{"compound": "Te4V3", "space_group": "C2/m, monoclinic", "system": "Cr in dilute solid solution", "method": "r2SCAN", "remark": "it replaces V", "E_sol at the solubility limit [eV]": -0.01, "volume change ΔV [Å³ per solute atom]": 1.6, "impurity magnetic moment [μB]": 3.3}
{"compound": "CaS4Sc2", "space_group": "Pnma, orthorhombic", "system": "V_Ca, at the allowed chemical potentials that minimize its formation energy", "method": "r2SCAN with HSE06 band edges", "remark": "further charges may be stable", "energy of defect formation with the Fermi level at the gap centre [eV]": 0.40}
{"compound": "AgPS4Zn", "space_group": "Pna21, orthorhombic", "system": "Co_Zn, at the allowed chemical potentials that minimize its formation energy", "method": "r2SCAN with HSE06 band edges", "remark": "further charges may be stable", "ΔEf(q = +1) with the Fermi energy at the VBM [eV]": -0.21, "ΔEf(q = 0) with the Fermi energy at the VBM [eV]": 0.08, "ΔEf(q = -1) with the Fermi energy at the VBM [eV]": 2.19}
{"compound": "AlInLaZn2 (001)", "space_group": "I-4m2, tetragonal", "system": "outermost layer La, subsurface Zn and, on the other side, outermost layer Zn, subsurface InAl", "method": "r2SCAN", "average surface formation energy [J m-2]": 1.40, "isotropic part of the mean tensile surface stress [N/m]": 0.0}